Calculated properties

Q: What does r²SCAN give for IrRh₂Fe₂Y₂B₄ (space group #69)?
A: The d_NN(Fe–B) is 1.98 Å, the d_NN(Ir–B) is 2.18 Å, the d_NN(Rh–B) is 2.21 Å and the d_NN(Y–B) is 2.81 Å.

Q: What does r²SCAN give for SnCo₁₀B₃ (space group #225)?
A: The d_NN(Co–B) is 2.05 Å and the d_NN(Co–Sn) is 2.45 Å.